Calculated properties

compound & case & theory & remark & Fermi level above the monoclinic HfO$_2$ VBM at which charge states +1 and -1 have equal formation energy [eV] & E$_{CBM}$(monoclinic HfO$_2$) − ε(+1/-1) [eV] & (+1/-1) charge transition level above the VBM of amorphous SiO$_2$ [eV] & E$_C$ − E$_t$ (+1/-1, a-SiO$_2$) [eV] \\
\hline
La on Hf's site near the interface of monoclinic HfO2(001) on amorphous SiO2 & 0.9 Å into the monoclinic HfO2 from interface 2, at a site bonded to 7 O & HSE06 & one site in one model; involves a charge at which the stack's own anions bond to each other; this method missed its lab check & 1.49 & 4.19 & 2.10 & 5.37 \\